DFT results

* Si: the Si(001) surface with 1 Cl, 1 F and 2 H added, structure 73244b: PBEsol energy from the start -2.57 eV